Simulation summary

Ba2BiSbO6 in R-3; r2SCAN meta-GGA; electronic permittivity by r2SCAN: 4.90
Bi3SbO7 in P-1; r2SCAN meta-GGA; electronic permittivity by r2SCAN: 5.30
tetragonal CsAgCl2; r2SCAN meta-GGA; electronic permittivity by r2SCAN: 2.97
silver magnesium indium telluride AgMg2InTe4 in I-4; r2SCAN meta-GGA; electronic permittivity by r2SCAN: 6.54
TlGa2ClF6 in Cm; r2SCAN meta-GGA; electronic permittivity by r2SCAN: 2.82
CaBe(CO3)2 in C2221; r2SCAN meta-GGA; electronic permittivity by r2SCAN: 2.21
ZnGaSbTe in R3m; r2SCAN meta-GGA; electronic permittivity by r2SCAN: 11.11
potassium sodium aluminum sulfide KNaAl2S4 in I-4; r2SCAN meta-GGA; electronic permittivity by r2SCAN: 3.77
BN in R3m; r2SCAN meta-GGA; electronic permittivity by r2SCAN: 4.47 [observed: BN (zincblende, F-43m): electronic permittivity 4.46 (300 K)]
Na2LiAlF6 in R-3; r2SCAN meta-GGA; electronic permittivity by r2SCAN: 1.90
Cs2P4O11 in C2; r2SCAN meta-GGA; electronic permittivity by r2SCAN: 2.05
Ca2(CN2)Te in C2/m; r2SCAN meta-GGA; electronic permittivity by r2SCAN: 4.42
Pb2InBr5 in I4/mcm; r2SCAN meta-GGA; electronic permittivity by r2SCAN: 5.79
Pb2BrCl3 in Pmn21; r2SCAN meta-GGA; electronic permittivity by r2SCAN: 4.80
cadmium zinc selenide Cd3ZnSe4 in I-42m; r2SCAN meta-GGA; electronic permittivity by r2SCAN: 6.52
α-LiNH2 in I-4; r2SCAN meta-GGA; electronic permittivity by r2SCAN: 2.58
sulvanite Cu3NbTe4 in P-43m; r2SCAN meta-GGA; electronic permittivity by r2SCAN: 8.96
SrSeO3 in P21/m; r2SCAN meta-GGA; electronic permittivity by r2SCAN: 3.29
tin oxide SnO in Pca21; r2SCAN meta-GGA; electronic permittivity by r2SCAN: 6.19
Ba3Sn2O4Te3 in R3m; r2SCAN meta-GGA; electronic permittivity by r2SCAN: 5.08
magnesium phosphide MgP4 in P21/c; r2SCAN meta-GGA; electronic permittivity by r2SCAN: 8.98
K3Bi2O2F5 in P4/nmm; r2SCAN meta-GGA; electronic permittivity by r2SCAN: 2.98
sodium lanthanum tantalum oxide NaLa2TaO6 in R3; r2SCAN meta-GGA; electronic permittivity by r2SCAN: 4.23
cubic BaSnO3 in Pm-3m; r2SCAN meta-GGA; electronic permittivity by r2SCAN: 4.31 [observed: electronic permittivity 3.39 (single crystal, 298 K, melt-grown, ellipsometry)]
defect chalcopyrite ZnGa2S4 in I-4; r2SCAN meta-GGA; electronic permittivity by r2SCAN: 5.51
barium silver rhenium oxide Ba2AgReO6 in Fm-3m; r2SCAN meta-GGA; electronic permittivity by r2SCAN: 5.10
Ba5In4Te4S7 in Imm2; r2SCAN meta-GGA; electronic permittivity by r2SCAN: 5.90
SrLa2O3(O2) in P63/mmc; r2SCAN meta-GGA; electronic permittivity by r2SCAN: 3.94
RbPO3 in Pnma; r2SCAN meta-GGA; electronic permittivity by r2SCAN: 2.22
Ba2LuBiO6 in Fm-3m; r2SCAN meta-GGA; electronic permittivity by r2SCAN: 4.56
strontium zinc phosphide SrZn2P2 in P-3m1; r2SCAN meta-GGA; electronic permittivity by r2SCAN: 9.52
LaB3O6 in R3; r2SCAN meta-GGA; electronic permittivity by r2SCAN: 3.61